DFT results

GdCu4Ag [F-43m]; r²SCAN; F_vib(50 K): 25 meV atom⁻¹; F_vib(100 K): 21 meV atom⁻¹; F_vib(200 K): -1 meV atom⁻¹; F_vib(298 K): -35 meV atom⁻¹; F_vib(600 K): -181 meV atom⁻¹; F_vib(1000 K): -434 meV atom⁻¹
BaSnOTe [Pnma]; r2SCAN+rVV10; F_vib(50 K): 28 meV atom⁻¹; F_vib(100 K): 21 meV atom⁻¹; F_vib(200 K): -5 meV atom⁻¹; F_vib(298 K): -41 meV atom⁻¹; F_vib(600 K): -196 meV atom⁻¹; F_vib(1000 K): -461 meV atom⁻¹
Bi8Te3 [R-3m]; r2SCAN+rVV10; F_vib(50 K): 12 meV atom⁻¹; F_vib(100 K): 1 meV atom⁻¹; F_vib(200 K): -36 meV atom⁻¹; F_vib(298 K): -85 meV atom⁻¹; F_vib(600 K): -280 meV atom⁻¹; F_vib(1000 K): -599 meV atom⁻¹
ordered MgTe0.8S0.2 [P3m1]; r2SCAN+rVV10; F_vib(50 K): 31 meV atom⁻¹; F_vib(100 K): 26 meV atom⁻¹; F_vib(200 K): 4 meV atom⁻¹; F_vib(298 K): -29 meV atom⁻¹; F_vib(600 K): -171 meV atom⁻¹; F_vib(1000 K): -418 meV atom⁻¹
Hf2N2S [P-3m1]; r²SCAN; F_vib(50 K): 62 meV atom⁻¹; F_vib(100 K): 60 meV atom⁻¹; F_vib(200 K): 49 meV atom⁻¹; F_vib(298 K): 30 meV atom⁻¹; F_vib(600 K): -65 meV atom⁻¹; F_vib(1000 K): -247 meV atom⁻¹
CsRbAuSb [P21/m]; r2SCAN+rVV10; F_vib(50 K): 10 meV atom⁻¹; F_vib(100 K): -2 meV atom⁻¹; F_vib(200 K): -42 meV atom⁻¹; F_vib(298 K): -95 meV atom⁻¹; F_vib(600 K): -300 meV atom⁻¹; F_vib(1000 K): -632 meV atom⁻¹
francisite-type ErCu3O2(SeO3)2Cl; r²SCAN; F_vib(50 K): 61 meV atom⁻¹; F_vib(100 K): 59 meV atom⁻¹; F_vib(200 K): 46 meV atom⁻¹; F_vib(298 K): 25 meV atom⁻¹; F_vib(600 K): -75 meV atom⁻¹; F_vib(1000 K): -263 meV atom⁻¹
potassium metaantimonate (KSbO3) [Fd-3m]; r²SCAN; F_vib(50 K): 64 meV atom⁻¹; F_vib(100 K): 62 meV atom⁻¹; F_vib(200 K): 52 meV atom⁻¹; F_vib(298 K): 35 meV atom⁻¹; F_vib(600 K): -55 meV atom⁻¹; F_vib(1000 K): -230 meV atom⁻¹
Sc2RuAl3 [P63/mmc]; r²SCAN; F_vib(50 K): 42 meV atom⁻¹; F_vib(100 K): 40 meV atom⁻¹; F_vib(200 K): 27 meV atom⁻¹; F_vib(298 K): 5 meV atom⁻¹; F_vib(600 K): -106 meV atom⁻¹; F_vib(1000 K): -311 meV atom⁻¹
SnNb3S6 [P63/mcm]; r²SCAN; F_vib(50 K): 45 meV atom⁻¹; F_vib(100 K): 42 meV atom⁻¹; F_vib(200 K): 29 meV atom⁻¹; F_vib(298 K): 7 meV atom⁻¹; F_vib(600 K): -103 meV atom⁻¹; F_vib(1000 K): -306 meV atom⁻¹
alpha-LiGaO2 [R-3m]; r²SCAN; F_vib(50 K): 69 meV atom⁻¹; F_vib(100 K): 68 meV atom⁻¹; F_vib(200 K): 62 meV atom⁻¹; F_vib(298 K): 49 meV atom⁻¹; F_vib(600 K): -27 meV atom⁻¹; F_vib(1000 K): -183 meV atom⁻¹
C4H14MnN8O6 [P-1]; r2SCAN+rVV10; F_vib(50 K): 198 meV atom⁻¹; F_vib(100 K): 197 meV atom⁻¹; F_vib(200 K): 191 meV atom⁻¹; F_vib(298 K): 181 meV atom⁻¹; F_vib(600 K): 128 meV atom⁻¹; F_vib(1000 K): 20 meV atom⁻¹
Y3NiAlS7 [P63]; r²SCAN; F_vib(50 K): 40 meV atom⁻¹; F_vib(100 K): 37 meV atom⁻¹; F_vib(200 K): 23 meV atom⁻¹; F_vib(298 K): -2 meV atom⁻¹; F_vib(600 K): -119 meV atom⁻¹; F_vib(1000 K): -332 meV atom⁻¹
BaZrTeO6 [P-31c]; r²SCAN; F_vib(50 K): 66 meV atom⁻¹; F_vib(100 K): 63 meV atom⁻¹; F_vib(200 K): 52 meV atom⁻¹; F_vib(298 K): 34 meV atom⁻¹; F_vib(600 K): -59 meV atom⁻¹; F_vib(1000 K): -237 meV atom⁻¹
L21 Co2NbGa; r²SCAN; F_vib(50 K): 36 meV atom⁻¹; F_vib(100 K): 34 meV atom⁻¹; F_vib(200 K): 20 meV atom⁻¹; F_vib(298 K): -5 meV atom⁻¹; F_vib(600 K): -123 meV atom⁻¹; F_vib(1000 K): -339 meV atom⁻¹
cobalt metal (Co) [P4132]; r²SCAN; F_vib(50 K): 35 meV atom⁻¹; F_vib(100 K): 32 meV atom⁻¹; F_vib(200 K): 16 meV atom⁻¹; F_vib(298 K): -10 meV atom⁻¹; F_vib(600 K): -134 meV atom⁻¹; F_vib(1000 K): -356 meV atom⁻¹